DFT results

monoclinic ZrO2 (space group P21/c), Ge on Zr's site next to N on O's site, charge 0, spin 1/2, on the O site with 3 Zr at a mean 2.09 Å, about C1 symmetry, nucleus: O with 1 Ge at 2.00 Å and 3 Zr at 2.18 to 2.34 Å, 2.9 Å from the atom with the most spin
functional: r2SCAN on HSE06 geometries
remark: this charge is never the stable one
¹⁷O nuclear quadrupole coupling e²Qq/h: -3.41 MHz
spin density integrated over the atom's Voronoi cell: 0.015 electrons

reaction 3 Ni(s) + O3(g) → 3 NiO(s)
functional: rev-vdW-DF2
remark: not checked against measurements
electronic energy of reaction: -5.80 eV
thermodynamic driving force as ΔG of reaction at 200 °C, each gas at 1 bar: -4.87 eV
thermodynamic driving force as ΔG of reaction at 300 °C, each gas at 1 bar: -4.68 eV
thermodynamic driving force as ΔG of reaction at 400 °C, each gas at 1 bar: -4.50 eV

Ir (space group Fm-3m), complex of interstitial C and a single vacancy
functional: DFT-PBEsol
remark: not checked against measurements
ΔEf relative to the most stable C site: 0.70 eV

clean aluminum (111) surface, ordered monolayer of the phosphonic acid C8H19O3P (R-PO(OH)2 → RPO3* + H2, R = octyl), 2-molecule cell, 4.15 molecules/nm²
functional: rev-vdW-DF2
number of gauche defects in the tails: 0 per cell
number of adsorbate–surface bonds averaged over the molecules: 3 per molecule
mean O_ads–Al_surf bond length: 1.86 Å